Computed values

Q: What does TASK give for LiRh3 (Imm2, orthorhombic) (remark: not checked against measurements)?
A: The spin-summed Fermi surface area is 47.4 Å⁻², the Fermi velocity averaged over the Fermi surface is 6.12 ×10⁵ m/s and the N(E_F) is 0.759 states/(eV atom).

Q: What does RPBE//r²SCAN+rVV10 give for the etch step (*Si)GeF3 + F(g) → *Si• + GeF4(g) (F• breaking the last Ge-Si back bond, from the Ge side; once the site has reacted with 2 F2) on Si0.5Ge0.5(100)-(2×1), with one F on each dimer atom (at a site where one Ge atom starts bonded to F at 1.70, F at 1.75, F at 1.75, F at 2.28, Si at 2.37 Å, 1.22 nm² cell) (remark: not checked against measurements; one random arrangement of the alloy)?
A: The reaction energy from the separated reactants to the separated products is -3.70 eV.

Q: What does PBEsol give for a (001) superlattice of perovskite SrTiO3 and SrZrO3 (1 and 3 cation planes in turn, stress-free, space group Pc, pseudocubic axes a ≤ b, single domain at 0 K and fixed strain) (remark: not checked against measurements; the cell is polar, so this may be a frozen ferroelectric's response; its force constants are noisier than usual; omits the quantum motion that keeps real SrTiO3 non-polar)?
A: The induced polarisation at 1 MV/cm normal to the layers, in the softer sense is 4.43 μC/cm2 and the U at 1 MV/cm along the stacking direction, softer polarity is 2.21 J/cm³.

Q: What does ωB97M-V/SMD//B3LYP-D4 give for Si–Ge oxidation by HO2⁻(aq) in SiGe modeled as the Si(GeH3)(OH)2-GeH3 cluster (1 extra explicit H2O, etchant concentration 1 mol/L, multi-step oxidative route) (remark: this method missed its lab check; with so few waters the separated reactants lie too high, so the etchant seems too reactive)?
A: The complexation free energy at 25 °C (reactant complex minus separated reactants) is -12.2 kJ mol⁻¹, the ΔG of TS1 for Si-O bond formation at 25 °C with respect to the separate reactants is 17.2 kJ mol⁻¹, the G(adduct intermediate) − G(separated reactants) at 25 °C is -18.1 kJ mol⁻¹, the G(TS2) − G(separated reactants) at 25 °C (TS2: Ge–O formation, Si–Ge and O–O cleavage, H transfer) is -0.4 kJ mol⁻¹ and the relative Gibbs energy of the post-reaction complex (25 °C, separated reactants as zero) is -486.4 kJ mol⁻¹.

Q: What does PW6B95-D3(BJ)//ωB97X-D3(BJ) give for the pre-reactive complex for the protonolysis reaction HfF4 + CH3CH2OH → Hf(CH3CH2O)F3 + HF in the gas phase (spin singlet) (remark: not checked against measurements)?
A: The enthalpy relative to the separated reactants at 298 K is -87.9 kJ mol⁻¹.

Task: estimate the rev-vdW-DF2 result for CN-covered Rh(100) (1.16 nm² of surface per periodic cell) (remark: lies above a mixture of thinner and denser layers in rev-vdW-DF2).
Answer: surface work function at 7.7 adsorbates/nm² 6.88 eV, average QTAIM (Bader) charge per adsorbate at 7.7 nm⁻² -0.52 e, surface work function at 11.2 adsorbates/nm² 8.52 eV, average QTAIM (Bader) charge per adsorbate at 11.2 nm⁻² -0.39 e, surface work function at 12.0 adsorbates/nm² 8.95 eV and average QTAIM (Bader) charge per adsorbate at 12.0 nm⁻² -0.37 e

Task: estimate the r²SCAN+rVV10 result for the reaction Sn-O + CH3OH → Sn-OCH3 + H-O of one molecule with one Sn-O bond in amorphous phase of SnO2 (at one 2.09 Å Sn–O bond chosen for a low-energy product, with the attacked Sn bonded to 6 O and the leaving O bonded to 3 Sn at 106° and 124° to the bond, in the product) (remark: a learned potential made the glass; other bonds change too).
Answer: Bader charge on Sn at the site of attack 2.55 e, net Bader charge on the departing O -1.31 e, Bader effective charge of the O atom originating from the molecule -1.17 e and q_Bader(transferred H) 0.66 e

Q: What does rev-vdW-DF2 give for an ordered monolayer of the thiol C6H6S (R-SH → RS* + H*, R = phenyl, H* on a surface anion) on bare rutile TiO2(110) (Γ = 2.61 molecules nm⁻², 1/cell) (remark: sensitive to the slab's thickness)?
A: The mean number of adsorbate–substrate bonds is 1 per molecule and the length of the bond between the molecule's sulfur atom and the surface titanium atom is 2.44 Å.

Q: What does r²SCAN give for Mg interstitial in a-Ta75Si25 (initially placed in the largest voids and relaxed, averaged over sites) (remark: a learned potential made the glass)?
A: The Bader charge of Mg at the transition state of the easiest hop is 1.49 e, the Bader atomic volume of Mg at the saddle point of the lowest-barrier jump is 5.2 Å³, the magnetic moment of Mg at the saddle point of the lowest-barrier hop is 0 μB and the d_NN(Mg) at the saddle point of the lowest-barrier hop is 2.50 Å.

Task: estimate the r²SCAN result for P interstitial migration in CoSi2 (Fm-3m, cubic) (P kicks out a host Co in its rest configuration, highest-energy saddle point for 3D diffusion, 3×Si and 3×Co around P, displaced host Si).
Answer: minimum P-Si distance 2.04 Å, minimum P-Co distance 2.08 Å and P–vacancy distance (vacancy on the nearest ideal Si site) 1.09 Å

Task: estimate the r²SCAN+rVV10 result for the band of the Hf-Cl stretch of Cl bonded to Hf (one mode per cell) at the reacting site after the step O-HfCl3* + H2O → O-HfCl2(OH)* + HCl (earlier: HfCl4 binds at O-H and loses Cl as HCl) on hydroxylated (-111) surface of monoclinic ZrO2 with 4.5 bridging OH groups per nm² (cell covering 1.3 square nanometres) (remark: the product may have lower forms).
Answer: average length of the bonds undergoing the stretching vibration 2.384 Å and axial component of the bond's Cartesian interatomic force constant 10.8 eV/Å²

Task: estimate the r²SCAN result for Cd incorporated on the N sublattice in Ti2CN (I41/amd, tetragonal) (chemically ordered alloy) (remark: not checked against measurements).
Answer: E_sol(Cd) vs. bulk Cd and N2 9.22 eV